{"compound": "molybdenum diarsenide (MoAs2)", "space_group": "No. 12", "system": "(001) in-plane biaxial strain of -1.6%", "method": "HISS", "density of states within about 0.2 eV of the Fermi energy [states/eV per atom]": 0.119, "total energy per atom referenced to zero strain [meV atom⁻¹]": 10.02, "avg. in-plane stress (+ = tension) [GPa]": -6.362}
{"compound": "TaWS2Te2", "space_group": "P3m1", "method": "rev-vdW-DF2", "density of states within about 0.2 eV of the Fermi energy [states/eV per atom]": 0.564}